SrAgIn (Pnma, #62) by r²SCAN → bare Drude plasma energy 3.12 eV, lowest principal unscreened plasma frequency 2.69 eV, energy of the lowest plasmon mode 10.56 eV, negative of the ratio of the real to the imaginary part of the permittivity at 633 nm 0.24, fraction of incident sunlight absorbed by an opaque specimen 38 %, T_vis of a 10 nm film 23 %